Q: What does a mean-field microkinetic model on optB88-vdW//rev-vdW-DF2 (worse than guessing on published processes) give for thermal-mode ALD Rh on Rh(111) (precursor: RhH(PF3)4, co-reactant: CH3CH2OH) (doses: 10 Pa for 2 s then 100 Pa for 10 s, with 5 s purges) (remark: this model missed its lab check; no growth of Rh, with solid C favoured; that may be false, as this functional puts deposition too far uphill; not yet steady)?
A: The net number of Rh atoms deposited per unit area per cycle at 100 °C is 0.075 atoms/nm².

Task: estimate the a mean-field microkinetic model on optB88-vdW//rev-vdW-DF2 (worse than guessing on published processes) result for thermally driven atomic layer deposition of RhSi on RhSi(011) (MnP prototype, b < a < c, Si termination) with the Rh(CH2CHCH2)3 half-cycle followed by the SiH3N(CH3)2 half-cycle (doses: 10 Pa for 2 s then 100 Pa for 10 s, with 5 s purges) (remark: this model missed its lab check; growth from the precursor alone may be false; the precursor already loosens a ligand as it lands; the model has no sink for the precursor's carbon, so any that stays limits growth; self-limited growth, with solid C favoured).
Answer: net number of Rh atoms deposited per unit area per cycle at 200 °C 1.1 atoms/nm², net number of Si atoms deposited per unit area per cycle at 200 °C 1.4 atoms/nm², net number of Rh atoms deposited per unit area per cycle at 300 °C 3.0 atoms/nm² and net number of Si atoms deposited per unit area per cycle at 300 °C 4.1 atoms/nm²